{"compound": "H3InO3", "space_group": "No. 14", "method": "PBE+D3(BJ)", "⟨d⟩ from the In site to its 6 NNs [Å]": 2.196}
{"compound": "β-InGaO3", "method": "DFT (PBE)", "⟨d⟩ from the In site to its 6 NNs [Å]": 2.204}
{"compound": "CuInBr4", "space_group": "C2/m", "method": "PBE+D3(BJ)", "⟨d⟩ from the In site to its 6 NNs [Å]": 2.719}
{"compound": "Sc5In2N7", "space_group": "No. 12", "method": "DFT (PBEsol)", "⟨d⟩ from the In site to its 6 NNs [Å]": 2.313}